Computed values

Within DFT (PBEsol), BAl2As2Sb in I-4m2 is found to have a bulk modulus of 76 GPa.
Within PET-OMAD-S (machine-learned potential), RuPd3 in Pm-3m is found to have a bulk modulus of 224 GPa.